DFT results

1. Na2FeAlO4 [P21]: r2SCAN+U volume per atom 12.9 Å³ per atom